DFT results

* titanium chromium nitride (Ti4CrN5) (space group No. 166): PBEsol+DMFT calculated electronic band gap 0.00 eV
* LaSi4C4 (space group P-6m2): N12 E_f 0.22 eV/atom
* Mg2 Se1 Sn2 Te3 (space group No. 156): vdW-DF-C09 (remark: doubtful: it includes the strain energy of another functional's geometry) E_f -0.42 eV/atom
* YAgAl intermetallic (space group No. 187): RPA@r2SCAN E_f -0.44 eV/atom